Calculated properties

MnNiP (#189) by GGA-PBEsol → net moment 0.77 μB/atom
Fe3Co2Ni (P-3m1) by EAM (force field) → volume 11.4 Å³/atom
HfSe₂Te₂Ti (#156), biaxial ε∥ = -0.5%, (0001) plane by DFT-LDA (remark: doubtful) → density of states within about 0.2 eV of the Fermi level 0.303 states/eV per atom
TiMoN2 (P63/mmc) by SevenNet-l3i5 (machine-learned potential) (remark: without LO-TO splitting) → top optical phonon 558 cm-1
Al₈As₄NSb₃ (#156), at 1.5 GPa by PET-OMat-S (machine-learned potential) → volume 23.6 Å³/atom
BrKO₃ (#160), under +3% shear between [0001] and [112̄0] by r2SCAN meta-GGA → mean electron mass 0.71 m_e
Ba₂HfO₆Ti (#123), at 8 GPa by CHGNet 0.3.0 (machine-learned potential) → volume 13.4 Å³/atom
CoIr₇Sc₄ (#12), +0.8% uniaxial deformation along [001] by MACE-MPA-0 (machine-learned potential) → energy relative to the unstrained cell 0.703 meV/atom, uniaxial stress, positive in tension 1.718 GPa